Simulation summary

r²SCAN run on Al₂BaCu (Cmcm) finished: superconducting gap = 0.067 meV, London penetration depth = 57 nm, coherence length = 1300 nm, Sommerfeld coefficient with phonon enhancement = 6.3 mJ/(K² mol of formula units), states of both spins at Fermi level = 0.47 per eV per atom, plasma energy = 4.2 eV
r2SCAN+rVV10 run on Hg2WO4 (C2/c) finished: mean on site force constant (Hg) = 128 N/m, mean on site force constant (W) = 787 N/m, mean on site force constant (O) = 245 N/m
r²SCAN run on olivine-type GeMg₂S₄ finished: mean longitudinal polar phonon = 45 meV
r²SCAN run on M'-type yttrium tantalate finished: mean on site force constant (Y) = 218 N/m, mean on site force constant (Ta) = 591 N/m, mean on site force constant (O) = 232 N/m
r2SCAN and r2SCAN+rVV10 run on Al₂PSb (I-42d) finished: refractive indices for light polarised (across c) = 3.009, refractive indices for light polarised (along c) = 3.006
r2SCAN+U run on AlCo₅O₈ (R-3m) finished: highest phonon frequency = 733 cm-1, mean phonon frequency = 440 cm-1, Debye temperature of the mean phonon frequency = 845 K, widest phonon gap = 0 cm-1, zero point energy = 81.9 meV/atom, isochoric specific heat at 298 K = 0.532 J/(g K)
r²SCAN run on AgBO₄Zn₂ (I-42m) finished: energy above hull = 45 meV/atom, cohesive energy = 4.56 eV/atom, density = 6.27 g/cm³
r2SCAN+rVV10 run on alpha-beryllium iodide finished: rms displacement along one axis at 0 K (Be) = 0.077 Å, rms displacement along one axis at 0 K (I) = 0.049 Å